Calculated properties

KEuPdO$_3$ (space group C2/m, no. 12), at 300 K; r2SCAN meta-GGA; cubic-to-harmonic force ratio in percent at classical thermal displacements: 19; four-phonon share of heat-carrying phonon scattering in per cent: 11; wave-like tunneling share of κ$_L$ in percent: 8